Calculated properties

Formula	Functional	Mobility of electrons at 300 K by AMSET [cm²/(V s)]	Peak power factor with electrons at 300 K by AMSET [μW/(cm K²)]	Seebeck coefficient with 10¹⁹ electrons per cm³ at 300 K by AMSET [μV/K]	Peak figure of merit with electrons at 300 K for an assumed lattice	Mobility of electrons at 300 K by AMSET along the second-best axis [cm²/(V s)]	Rate at which polar phonons scatter electrons in the pure crystal at 300 K [per ps]	measured
chalcopyrite CdSnP2	AMSET without the carriers' screening of phonons (r2SCAN's bands fitted to HSE06's, with spin-orbit coupling)	2602	6.9	-70	0.18	2479	6.3	electron mobility 2000 cm²/(V s) (chalcopyrite, n-type)